Computed values

1. Ru at the Σ3 (112)[1-10] symmetric tilt grain boundary in fcc Cu, substituting for Cu 2.0 Å from the boundary plane, one solute atom per 0.63 nm²: r2SCAN (remark: this method missed its lab check) ΔE_seg (bulk Cu substitutional reference, negative = exothermic segregation) 0.07 eV